DFT results

When a Cl atom (bonded to Mo; Cl-Mo 2.26 Å; one of 2 alike) of intact adsorbed MoCl5 on 0.25 ML O(fcc)/Ir(111)-(2×2) (areal coverage of 0.98 per square nanometer) is calculated with r2SCAN+rVV10 (remark: may be in another magnetic state; at best metastable, as a reacted form is lower; a bond of the surface opens), the height above the adsorbate-free surface's top heavy atom is 3.2 Å.